r²SCAN on r²SCAN+rVV10 geometries run on non-crystalline Zn₂SiO₄, reaction Si-O + H2 → Si-H + H-O of one molecule with one Si-O bond, at one 1.6 Å bond picked as typical, with the attacked Si bonded to 4 O, and the leaving O to 1 Si and 2 Zn at angles of 96° and 149° to the bond (remark: barely checked against measurements; a learned potential made the glass; other bonds change too; probably about 0.2 eV too low, to judge by coupled cluster on molecules; the search is unsure in glasses with a metal; reducing the cations instead may be far more favourable; the attacked bond doesn't fully break) finished: transition-state energy (relative to the free gas and the empty glass) = 1.89 eV, activation barrier (from the molecule's lowest state beside the bond) = 1.68 eV
rev-vdW-DF2//r²SCAN+rVV10 run on NH₂/NH-terminated β-Si₃N₄(0001) (6.0 NH₂/nm², 6.0 NH/nm²), etch step (*N)2(*NH)Si(CH3) + HCl(g) → (*N)2(*NH)SiCl + CH4(g) (HCl replacing CH3), 1.50 nm² cell (remark: r2SCAN+rVV10 missed its lab check on barriers; a higher saddle may lie on the way; the saddle may be that of another motion) finished: transition-state energy (relative to the separated reactants) = 0.95 eV, reverse barrier (from the adsorbed products) = 2.30 eV
rev-vdW-DF2 on r²SCAN+rVV10 geometries run on BSG oxide with a 4:15 B-to-Si atomic ratio (simulation cell Si₃₀B₈O₇₂), reaction B-O + H2 → B-H + H-O of one molecule with one B-O bond, mean over 3 typical bonds (remark: barely checked against measurements; the glass is a bond-switching model; probably about 0.2 eV too low, to judge by coupled cluster on molecules; at some sites the attacked bond doesn't fully break) finished: transition-state energy (relative to the free gas and the empty glass) = 2.02 eV, activation barrier (from the molecule's lowest state beside the bond) = 1.92 eV
r²SCAN+rVV10 run on α-cristobalite SiO2(101) with 4.9 single silanols per nm², reaction O-Zr(NEtMe)3* + O3 → O-Zr(NEtMe)2(NMeCHMe-OOOH)* (oxidant's insertion; following O-H* + Zr(NEtMe)4 → O-Zr(NEtMe)3* + HNEtMe; the grafted Zr is bonded to one O and one OH of the surface), 1.63 nm² cell (remark: not checked against measurements; a higher saddle may lie on the way; a spin crossing wasn't calculated; one determinant describes ozone poorly) finished: transition-state energy (relative to the separated reactants) = -1.23 eV, reverse barrier (from an intermediate) = 1.41 eV
r²SCAN on r²SCAN+rVV10 geometries run on non-crystalline WO₃, reaction W-O + NH3 → W-NH2 + H-O of one molecule with one W-O bond, at one 1.7 Å bond picked as typical, with the attacked W bonded to 5 O, and the leaving O to 1 W (remark: barely checked against measurements; a learned potential made the glass; its cells are open ones, with large voids; probably about 0.2 eV too low, to judge by coupled cluster on molecules; the search is unsure in glasses with a metal; the attacked bond doesn't fully break) finished: transition-state energy (relative to the free gas and the empty glass) = 0.82 eV, activation barrier (from the molecule's lowest state beside the bond) = 1.92 eV
r²SCAN on r²SCAN+rVV10 geometries run on hydrogenated amorphous silicon (a-Si:H) containing 10% hydrogen (H₁₂Si₁₀₈ supercell), reaction Si-H + NH3 → Si-NH2 + H2 of one molecule with one Si-H bond, at one 1.5 Å bond picked for a low transition state, with the attacked Si bonded to H at 1.50, Si at 2.35, Si at 2.36 and Si at 2.38 Å, and the leaving H to 1 Si (remark: barely checked against measurements; a learned potential made the glass; other bonds change too; some cells of the glass have a lower form; probably about 0.2 eV too low, to judge by coupled cluster on molecules; the highest of 2 saddles) finished: transition-state energy (relative to the free gas and the empty glass) = 1.05 eV
r²SCAN+rVV10 run on amorphous SiOCN with 11% H (modelled as Si40O40N18C10H14), reaction Si-O + HCl → Si-Cl + H-O of one molecule with one Si-O bond, at one 1.62 Å bond picked for a low transition state, with the attacked Si bonded to 3 O and 1 N, and the leaving O to 2 Si at an angle of 111° to the bond (remark: barely checked against measurements; the glass is a bond-switching model; probably about 0.2 eV too low, to judge by coupled cluster on molecules; the attacked bond doesn't fully break) finished: transition-state energy (relative to the free gas and the empty glass) = 0.51 eV, activation barrier (from the molecule's lowest state beside the bond) = 0.94 eV
PBE0-D3(BJ) on r²SCAN+rVV10 geometries run on non-crystalline GeSe, reaction Ge-Se + H2 → Ge-H + H-Se of one molecule with one Ge-Se bond, at one 2.48 Å bond picked for a low transition state, with the attacked Ge bonded to 2 Se and 2 Ge, and the leaving Se to 2 Ge at an angle of 86° to the bond (remark: barely checked against measurements; a learned potential made the glass; probably about 0.2 eV too low, to judge by coupled cluster on molecules) finished: transition-state energy (relative to the free gas and the empty glass) = 0.94 eV, activation barrier (from the molecule's lowest state beside the bond) = 0.97 eV
HSE06-D3(BJ)//r²SCAN+rVV10 with a ωB97M-V cluster correction run on (2×1) Si(100) with one hydrogen atom chemisorbed on each atom of the surface dimers, etch step (*Si)2(*SiH)Si(NH2) + HCl(g) → (*Si)2SiCl(NH2) + *SiH2 (HCl breaking the Si-Si dimer bond), 1.18 nm² cell (remark: r2SCAN+rVV10 missed its lab check on barriers; a higher saddle may lie on the way) finished: transition-state energy (relative to the separated reactants) = 1.01 eV, reverse barrier = 2.16 eV
rev-vdW-DF2 on r²SCAN+rVV10 geometries run on hydrogenated amorphous silicon carbide (SiC:H) with 42% H (modelled as Si40C44H60), reaction Si-Si + H2S → Si-SH + H-Si of one molecule with one Si-Si bond, at one 2.39 Å bond picked as typical, with the attacked Si bonded to 1 H, 2 C and 1 Si, and the leaving Si to 2 C and 2 Si at angles of 95°, 115° and 130° to the bond (remark: barely checked against measurements; the glass is a bond-switching model; other bonds change too; probably about 0.2 eV too low, to judge by coupled cluster on molecules) finished: transition-state energy (relative to the free gas and the empty glass) = 2.84 eV, activation barrier (from the molecule's lowest state beside the bond) = 2.49 eV
rev-vdW-DF2 on r²SCAN+rVV10 geometries run on amorphous GeSe2, reaction Se-Se + HCl → Se-Cl + H-Se of one molecule with one Se-Se bond, at one 2.44 Å bond picked as typical, with the attacked Se bonded to 1 Ge and 1 Se, and the leaving Se to 1 Ge and 1 Se at an angle of 93° to the bond (remark: barely checked against measurements; a learned potential made the glass; other bonds change too; probably about 0.2 eV too low, to judge by coupled cluster on molecules; the gap nearly closes, so one determinant may be unreliable) finished: transition-state energy (relative to the free gas and the empty glass) = 1.37 eV, activation barrier (from the molecule's lowest state beside the bond) = 1.86 eV
r²SCAN on r²SCAN+rVV10 geometries run on borophosphosilicate glass with three B and two P to 14 Si (modelled as Si28B6P4O75), reaction P=O + HCl → P(Cl)-OH of one molecule with one P=O bond, at one 1.45 Å bond picked for a low transition state and for a low product, with the attacked P bonded to 4 O, and the double bond's O to 1 P (remark: barely checked against measurements; the glass is a bond-switching model; probably about 0.2 eV too low, to judge by coupled cluster on molecules) finished: transition-state energy (relative to the free gas and the empty glass) = 0.84 eV, activation barrier (from the molecule's lowest state beside the bond) = 1.17 eV
PBE0-D3(BJ) on r²SCAN+rVV10 geometries run on amorphous SiCN:H dielectric whose H atomic fraction is 21% (represented by Si₄₆N₃₂C₂₆H₂₈), reaction Si-C + H2 → Si-H + H-C of one molecule with one Si-C bond, at one 2.03 Å bond picked for a low transition state, with the attacked Si bonded to 2 N and 2 C, and the leaving C to 4 Si at angles of 112°, 121° and 131° to the bond (remark: barely checked against measurements; the glass is a bond-switching model; other bonds change too; this glass's gap and easiest reactions may be those of defects; probably about 0.2 eV too low, to judge by coupled cluster on molecules) finished: transition-state energy (relative to the free gas and the empty glass) = 1.26 eV, activation barrier (from the molecule's lowest state beside the bond) = 1.29 eV
r²SCAN on r²SCAN+rVV10 geometries run on non-crystalline Si₄O₅N₂, reaction Si-O + HBr → Si-Br + H-O of one molecule with one Si-O bond, lowest found in a search over such bonds (remark: barely checked against measurements; a learned potential made the glass; probably about 0.2 eV too low, to judge by coupled cluster on molecules) finished: transition-state energy (relative to the free gas and the empty glass) = 0.28 eV
rev-vdW-DF2 on r²SCAN+rVV10 geometries run on non-crystalline MgSiO₃, reaction Mg-O + NH3 → Mg-NH2 + H-O of one molecule with one Mg-O bond, at one 1.88 Å bond picked for a low product, with the attacked Mg bonded to 4 O, and the leaving O to 1 Si and 2 Mg at angles of 118° and 119° to the bond (remark: barely checked against measurements; a learned potential made the glass; other bonds change too; probably about 0.2 eV too low, to judge by coupled cluster on molecules; the search is unsure in glasses with a metal; the attacked bond doesn't fully break) finished: transition-state energy (relative to the free gas and the empty glass) = 0.94 eV, activation barrier (from the molecule's lowest state beside the bond) = 2.07 eV
PBE0-D3(BJ) on r²SCAN+rVV10 geometries run on non-crystalline Y₂O₃, reaction Y-O + H2 → Y-H + H-O of one molecule with one Y-O bond, at one 2.32 Å bond picked for a low transition state, with the attacked Y bonded to 6 O, and the leaving O to 3 Y at angles of 96° and 131° to the bond (remark: barely checked against measurements; a learned potential made the glass; other bonds change too; probably about 0.2 eV too low, to judge by coupled cluster on molecules; the search is unsure in glasses with a metal) finished: transition-state energy (relative to the free gas and the empty glass) = 0.16 eV